Calculated properties

formula & system & functional & remark & result \\
\hline
Si(100)-2×1 surface saturated with H–Si–Si–OH dimers, all oriented the same way within a row & C atom (in CH2; bonded to 2 H, and to 2 Si of the surface) of reacted CH2 (inserted into a surface Si-Si bond), surface coverage 0.85 nm⁻² & r2SCAN on r2SCAN+rVV10 geometries & the surface is metastable, as it has a lower form; other products may be lower & Bader atomic charge q(C) in the electronic ground state -1.27 e; Bader atomic charge q(C) in the core-hole final state, hole charge counted -1.66 e; ΔN$_{Bader}$ of the adsorbate (core-hole state minus ground state, overestimates charge transfer) 0.44 \\
β-Si3N4(0001) with 6.0 NH2 and 6.0 NH per nm², after adsorbing 5.3 HCl per nm² & removal of one surface atom as SiCl4(g), 1.50 nm² cell & r2SCAN+rVV10 & not checked against measurements; an upper bound & energy cost of removal at the easiest site found, with any ligands abstracted from the surface 6.82 eV \\